r2SCANh predicts that MgCdZn3S5 (space group R3m) (+1% uniaxial strain along [1-100]) has a calculated minimum direct energy gap of 2.882 eV. SevenNet-0 (machine-learned potential) gives SrPdAlSi2 (space group I-4m2) a minimum optical phonon frequency ω_min at the Γ point (imaginary modes negative) of -49.79 cm⁻¹. HSE06 gives Ni₅Ta (space group F4̄3m) (uniaxial strain ε = +2.4% along [111]) a volume per atom of 11.6 A^3/atom. r²SCAN predicts that GaAu (space group Pnma) has a minimum optical phonon frequency ω_min at the Γ point (imaginary modes negative) of 40.20 cm⁻¹.